According to r2SCAN+rVV10, the band of the torsion of OH bonded to Hf (mixed with the Hf-O stretch of OH bonded to Hf; motion of the slab's own bonds; 3 modes per cell) at the reacting site before the step O-H* + HfI4 → O-HfI3* + HI on hydroxylated m-HfO$_{2}$($\bar{1}$11) with 2.3 terminal and 2.3 bridging OH groups per nm² (1.3 nm² cell) (remark: not checked against measurements; less sure, as it couples to atoms that were held) has an infrared intensity per cell for polarization perpendicular to the surface of 43 km/mol.
At the rev-vdW-DF2 level, the band of the bend of OH bonded to Hf and Si (one mode per cell) at the reacting site after the step La-O-H* + HfCl4 → La-O-HfCl3* + HCl (earlier: LaCp3 binds at O-H and loses Cp as CpH, then H2O replaces the grafted group's Cp with OH, releasing CpH (twice)) on α-cristobalite SiO$_{2}$(101) slab bearing 4.9 single silanols (≡Si-OH) per square nanometer of surface (1.6 nm² cell) (remark: not checked against measurements; the product may have lower forms) shows an infrared intensity per cell for polarization perpendicular to the surface of 130 km/mol.